First-principles data

rev-vdW-DF2 predicts that an ordered monolayer of C6H6O (R-OH → RO* + ½ H2, R = phenyl) on clean NiAl(110) surface (molecular coverage 3.46 nm⁻², 2 per periodic cell) (remark: this kind of calculation missed its lab check) has a SAM thickness (uncoated surface's top atom to molecules' top atom, H atoms excluded) of 5.5 Å. RPBE on r2SCAN geometries gives Be solute in cubic Mo₃Si in No. 223 (chemical-potential range limited by precipitation of the pure elements or by vacancies forming spontaneously, without other compounds as competing phases) (remark: not checked against measurements) an equilibrium Ea for interstitial diffusion from the ground-state site, Mo-rich of 4.72 eV and an equilibrium Ea for interstitial diffusion from the ground-state site, Si-rich of 3.49 eV. r2SCAN on r2SCAN+rVV10 geometries predicts that one Ar atom in hydrogenated silicon-rich silicon nitride (SRN, a-SiN:H, H atomic fraction 13%) represented by Si₅₂N₅₆H₁₆ (at one cell's bottleneck, in a ring of 6 Si and 5 N atoms, centred 0.92 Å from the nearest atom of the undisturbed glass, closest contact Ar to N 2.52 Å) (remark: not checked against measurements; the glass is a bond-switching model; bonds of the glass change) has a permeation activation energy EP (maximum along the most favorable pathway through the glass, measured from the free gas) of 6.04 eV and an overall diffusion barrier along the optimal minimum-energy path (MEP) through the glass, referenced to the lowest-energy site of 5.63 eV. r2SCAN predicts that Mg on Si's site next to P on C's site in 4H-SiC in P63mc (4H polytype, charge 0, Cs but nearly C3v symmetry, local vibrational mode: the 2nd highest of 4, in a phonon gap) has a fraction of the mode's kinetic energy on a C atom 2.02 Å from the defect's Mg atom of 0.32, a fraction of the mode's kinetic energy on a C atom 2.03 Å from the defect's Mg atom of 0.25, a fraction of the mode's kinetic energy localized on the defect's Mg atom of 0.13, a fraction of the mode's kinetic energy on a C atom 2.52 Å from the defect's Mg atom of 0.04 and a fractional contribution to the mode kinetic energy from a Si atom in the neighbourhood of the defect of 0.04. HSE06 gives the C-Sn pair (C_Si–Sn_Si) in alpha-quartz SiO₂ (ground-state structure at each charge state q) (remark: not checked against measurements) a formation energy relative to the unstrained crystal at -1.5% hydrostatic volume strain, defect charge 0 of -58 meV, a formation energy relative to the unstrained crystal at +1.5% hydrostatic volume strain, defect charge 0 of 65 meV, a strain-induced shift in formation energy under -2% in-plane biaxial strain on (001), charge state q = 0 of -130 meV, a strain-induced shift in formation energy under +2% in-plane biaxial strain on (001), charge state q = 0 of 157 meV, a change in defect formation energy at -1% strain under uniaxial stress along [100] for charge state 0, most favorable orientation of -81 meV and a change in defect formation energy at +1% strain under uniaxial stress along [100] for charge state 0, most favorable orientation of -7 meV. PBEsol + Kubo-Greenwood predicts that random substitution of aluminum by rhodium in cubic Al₃Sc in No. 221 (2.9 defects per 100 lattice sites, i.e. 4% of the Al sublattice, static lattice, directionally averaged) has an electrical resistivity in the T → 0 limit of 46.9 μΩ·cm and a residual electrical resistivity normalized by defect concentration of 16 μΩ cm per % of sites. PBEsol on HSE06 geometries predicts that C on N's site next to N on O's site in Si2N2O in Cmc21 (charge +1, spin 1/2, about C1 symmetry, nucleus: C with 1 N at 1.48 Å and 3 Si at 1.83 to 2.02 Å, part of the defect, 1.48 Å from the atom with the most spin) has a ¹³C Fermi contact term a of 6.53 MHz, a dipolar ¹³C hyperfine coupling constant T (A∥ = a_iso + 2T) of 25.4 MHz and a Voronoi spin population of the atom of 0.261 electrons. HSE06 predicts that an N dangling bond + H, backed by two Si, near the interface of Si₃N₄ on polar GaN faces (1.8 Å deep in a-Si₃N₄ on N-face GaN (000-1), interface 2) (remark: one site in one model; a lower structure may be missing; not checked against measurements) has an E_bind(H) (isolated-atom reference, exothermic positive, EF at midgap of GaN) of 4.57 eV and a H binding energy Eb (free-atom reference, positive if bound, EF at the GaN CBM) of 2.96 eV. r2SCAN+rVV10 gives SiMe2(NMe2)2 adsorbed on amorphous Al2O3 with 7.2 F per nm² (coverage 0.90 per nm², intact) (remark: one small patch, and a learned potential made the glass; the surface is metastable, as it has a lower form) a surface preparation energy (distortion to the adsorption geometry) of 1.16 eV, a ΔE_def of the adsorbate of 0.70 eV, an interaction term of the adsorption energy, with adsorbate and surface in their deformed geometries of -3.94 eV and a nonlocal dispersion contribution to the adsorption energy of -0.64 eV. r2SCAN predicts that the O-Y pair (O_F–Y_Ca) in cubic CaF₂ (ground-state structure at each charge state q) (remark: not checked against measurements) has an E(0/1+) - E_VBM of 2.04 eV, a pressure coefficient of the (+1/0) transition level relative to the valence band maximum of -11 meV/GPa and a pressure coefficient of the energy separation from the (+1/0) level up to the CBM of 78 meV/GPa. r2SCAN+rVV10 predicts that the reaction Ga(CH3)3(g) → Ga(CH3)2* + CH3* (dissociative adsorption) at the two atoms of one dimer (bare As and bare As) on clean β2(2×4)-reconstructed InAs(001) (at a top dimer, A_cell = 2.96 nm²) (remark: this method missed its lab check on barriers) has an activation energy from the adsorbed state of 1.24 eV, a transition state energy with respect to the isolated reactants of 0.53 eV, a barrier for the reverse reaction of 1.86 eV and an overall reaction barrier, maximum energy rise from any state to a subsequent state of 1.24 eV. r2SCAN+rVV10 gives the removal of one surface atom as GeF4(g) on Ge(100)-(2×1):Cl (one Cl on each dimer atom) with 6.3 Cl per nm² replaced by F (1.28 nm² surface cell) (remark: not checked against measurements; an upper bound) a ΔE_removal at the most favorable site found, with any ligands drawn from the surface of 3.77 eV.